{"compound": "F-43m phase of GaAs with Al-for-Ga substitution at 6.25% of the Ga positions (doping level 1.4×10²¹ cm⁻³)", "system": "periodically doped with neutral impurities, r2SCAN cell parameters from before doping, excluding SOC", "method": "HSE06 on r2SCAN geometries", "remark": "not checked against measurements", "shift of the valence band edge on doping (aligned at the host's cores) [eV]": -0.030, "spectral weight kept by the valence band edge [%]": 99, "share of the valence band edge on Al [%]": 0.9, "shift of the conduction band edge on doping (aligned at the host's cores) [eV]": 0.062, "spectral weight kept by the conduction band edge [%]": 99, "share of the conduction band edge on Al [%]": 1.5}
{"compound": "bare Ru(0001) surface", "system": "reaction [C5H14NSi]* + Ti(NMe2)4 → NMe2* + [C5H14NSi]Ti(NMe2)3* (Ti(NMe2)4 = tetrakis(dimethylamido)titanium) at a full inhibitor layer of (dimethylamino)trimethylsilane (bound by SiMe3(NMe2) → SiC5H14N* + ½ H2; 1.9 per nm²), 1.57 nm² surface unit cell, gas-phase pressure of 10 Pa", "method": "transition-state theory on r2SCAN+rVV10", "remark": "not checked against measurements; from a constrained structure, not a true saddle; with estimated vibrations", "log10 of the net rate per site in s⁻¹, ignoring competing reactions (150 °C)": -26.4, "log10 of the net rate per site in s⁻¹, ignoring competing reactions (250 °C)": -22.7, "log10 of the net rate per site in s⁻¹, ignoring competing reactions (350 °C)": -20.5}
{"compound": "4H-SiC (P63mc) with Al on 2.78% of the C sites (1.3×10²¹ cm⁻³)", "system": "periodic array of neutral dopants, site beside 4 Si (quasi-cubic), at the undoped r2SCAN lattice, site symmetry 3m, no spin-orbit coupling", "method": "r²SCAN", "remark": "not checked against measurements; another form is close in energy, and other methods may prefer it", "shift on doping of the lowest level into which the conduction band edge splits (minority spin) [eV]": 0.037, "spectral weight of the lowest level into which the conduction band edge splits (minority spin) [%]": 55, "shift on doping of the second-lowest level into which the conduction band edge splits (minority spin) [eV]": 0.178, "spectral weight of the second-lowest level into which the conduction band edge splits (minority spin) [%]": 39}
{"compound": "hydroxylated monoclinic HfO₂(-111) surface (2.3 terminal OH/nm², 2.3 bridging OH/nm²)", "system": "N atom (bonded to H, C and N; donating an H bond to O) of intact adsorbed 1,2,4-triazole, adsorbed at an areal density of 0.76/nm²", "method": "r2SCAN+rVV10", "bond length N-H [Å]": 1.03, "bond length N-C [Å]": 1.33, "bond length N-N [Å]": 1.35, "hydrogen-bond length from H to its acceptor (donated to O) [Å]": 1.83, "height above the adsorbate-free surface's top heavy atom [Å]": 1.0}
{"compound": "amorphous InGaZnO4", "system": "Zn atom (bonded to 4 O; 3.68 Å from the defect) at interstitial H (charge -1; as H on metal; nearest metals Zn at 1.7 Å, Zn at 1.7 Å, Zn at 2.6 Å, Zn at 2.8 Å and Zn at 3.3 Å)", "method": "HSE06 on r2SCAN geometries", "remark": "such values missed their lab check; a learned potential made the glass; usually not the lowest form at this charge; includes a lasting rearrangement of the glass", "quadrupole coupling C_Q of ⁶⁷Zn [MHz]": -21.1}
{"compound": "a-Ta₂O₅ (4.7 OH/nm²)", "system": "tetrakis(dimethylamido)hafnium adsorbed on a full inhibitor layer of butanethiol (bound by BuSH + OH* → C4H9S* + H2O; 3.1 per nm²), 1.27 nm² supercell", "method": "transition-state theory on rev-vdW-DF2//r2SCAN+rVV10", "remark": "not checked against measurements; one patch of a glass that a learned potential made; the slab has a lower form; with estimated vibrations", "log10 of the rate constant of molecular desorption in s⁻¹ (150 °C)": 12.9}
{"compound": "H₃PO₄-assisted Si(NHSiH₃)(OH)₂-NHSiH₃ + H2O reaction (aqueous Si–N cleavage, silicon nitride cluster model)", "system": "explicit solvation by 3 further H2O, 1 mol dm⁻³ etchant, by an associative mechanism", "method": "ωB97M-V/SMD//B3LYP-D4", "remark": "this method missed its lab check; ωB97M-V's Si-N barriers are far below those from measured etch rates", "Gibbs energy barrier at 25 °C (largest rise from the reactants or any minimum reached first, even off the path) [kJ/mol]": 52.9, "log10 of the Eyring rate per bond in s⁻¹ (25 °C, 1 mol/L of etchant)": 3.5, "log10 of the second-order Eyring rate constant per bond in L mol⁻¹ s⁻¹ (25 °C, dilute limit)": 3.9}
{"compound": "Cu adatom on free-standing 1H-MoSe₂ monolayer with a Mo monovacancy", "method": "RPBE on r2SCAN+rVV10 geometries", "remark": "not checked against measurements; leaving the opening costs more", "barrier to pass through the sheet from where it lands [eV]": 0.06, "barrier to pass through the sheet from its deepest site [eV]": 0.10}
{"compound": "wurtzite AlN alloyed with Mg and Sn at 12.5% and 12.5% of the cation sites, respectively", "system": "zero pressure, one Al₃₆Mg₆Sn₆N₄₈ SQS, single-domain state", "method": "GGA-PBEsol", "remark": "not checked against measurements", "piezoelectric constant e33 [C/m²]": 1.66, "piezoelectric constant e31 [C/m²]": -0.67, "piezoelectric constant e15 [C/m²]": -0.38, "piezoelectric constant e31,f of a clamped film [C/m²]": -1.24}
{"compound": "reaction Ir(hfac)(CO)2* + O* → Ir(CO)2* + CF3C(O)2CHC(CF3)O* on Ir(111)", "system": "hfac: hexafluoroacetylacetonate", "method": "optB88-vdW//rev-vdW-DF2", "remark": "this method puts whole depositions too far uphill", "reaction energy (each species adsorbed separately) [eV]": 0.31}
{"compound": "cyclo[CH(SiH2)CHCHCHCH] adsorbed on Si/Ti-terminated C54-TiSi2(131) (axes a < b < c)", "method": "rev-vdW-DF2", "remark": "an adsorbate has partly split; some starts fell apart, so it may be short-lived", "net Bader charge on the adsorbate [e]": -1.42, "work function change on adsorption (one adsorbate per 1.11 nm²) [eV]": -0.32, "highest harmonic wavenumber of the adsorbate [cm-1]": 3116}
{"compound": "gas-phase dissociative ionization e⁻ + TiCl3(StBu) → TiCl2(StBu)⁺ + Cl + 2 e⁻", "method": "PBE0-D3(BJ)//ωB97X-D3(BJ)", "remark": "not checked against measurements", "thermochemical threshold energy at 0 K [eV]": 11.35}